Computed values

We ran ωB97M-V with measured sublimation enthalpies on the reaction Ni(tmeda)Cl2(g) + SiH4(g) → Ni(s) + tmeda(g) + SiCl2(g) + 2 H2(g) (tmeda: tetramethylethylenediamine) (remark: this method missed its lab check) and found that its change in enthalpy on reaction, ΔH, at 298 K is 1.01 eV.
When the reaction 3 WOF4(g) + 3/4 (CH3)3CNH2(g) → W(s) + 2 WF6(g) + 3 CO(g) + 33/8 H2(g) + 3/8 N2(g) is calculated with ωB97M-V with measured sublimation enthalpies (remark: this method missed its lab check), the change in enthalpy on reaction, ΔH, at 298 K is 5.37 eV.
We ran ωB97M(2) with measured sublimation enthalpies and rev-vdW-DF2's formation energy of the solid on the reaction NbH3Cp2(g) + 13/3 SiH2I2(g) → NbSi2(s) + cyclo[CH(SiH3)CHCHCHCH](g) + 5/3 CH3CCH(g) + 4/3 SiI2(g) + 1/2 H2(g) + 6 HI(g) (remark: the same calculation in ωB97M-V missed its lab check) and found that its change in enthalpy on reaction, ΔH, at 298 K is 6.87 eV.
When the reaction Co(acac)3(g) + 2 SiH3N(CH3)2(g) → CoSi2(s) + 9/5 CH2CCCCH2(g) + 2 CH3NCH2(g) + 6 CO(g) + 109/10 H2(g) (acac: acetylacetonate) is calculated with ωB97M(2) with measured sublimation enthalpies and rev-vdW-DF2's formation energy of the solid (remark: the same calculation in ωB97M-V missed its lab check), the change in enthalpy on reaction, ΔH, at 298 K is 15.68 eV.